First-principles data

When CdBeF4 (cadmium beryllium fluoride) (Cmmm) is calculated with HSE06@PBE, the computed bandgap is 5.97 eV.